r2SCAN on HSE06 geometries gives the complex formed by Zn replacing Al and a missing Al atom in aluminum nitride (charge -1, spin 3/2, about Cs symmetry, nucleus: Zn with 4 N at 1.97 to 2.03 Å, part of the defect, 1.97 Å from the atom with the most spin) a quadrupole coupling constant of ⁶⁷Zn of -4.09 MHz and an atomic spin population (Voronoi partitioning) of 0.019 electrons.
DD-PBE0 on HSE06 geometries gives Ir on Zn's site in wurtzite ZnO in P63mc (charge +1, spin 1, about Cs symmetry, nucleus: Zn with 4 O at 1.95 to 1.96 Å, 3.4 Å from the atom with the most spin, mean of 2 alike) a quadrupole coupling constant of ⁶⁷Zn of 8.60 MHz and an atomic spin population (Voronoi partitioning) of 0.011 electrons.